Computed values

At the r2SCAN with independent particles and HSE06's gap, at 365 nm level, bismutocolumbite (BiNbO4) (gap: HSE06, wavelength: 365, thickness: 500) shows a real part of the refractive index at 365 nm (provided the direct gap exceeds the photon energy) of 2.49 and a birefringence Δn at 365 nm for a photon energy below the direct gap of 0.051.